Calculated properties

[transition-state theory on rev-vdW-DF2//r²SCAN+rVV10] amorphous SiO2 with 4.1 OH per nm², reaction O-H* + Ru(EtCp)2 → O-Ru(EtCp)* + EtCpH (Ru(EtCp)2 = bis(ethylcyclopentadienyl)ruthenium) at a full inhibitor layer of pivalic acid (bound by tBuCOOH + OH* → C5H9O2* + H2O; 2.8 per nm²), 1.45 nm² cell, gas at 10 Pa (remark: not checked against measurements; one patch of a glass that a learned potential made; the slab has a lower form; with estimated vibrations): log10(r_net / s⁻¹) per site at 150 °C, competing reactions neglected = -37.2, log10(r_net / s⁻¹) per site at 250 °C, competing reactions neglected = -30.8, log10(r_net / s⁻¹) per site at 350 °C, competing reactions neglected = -26.3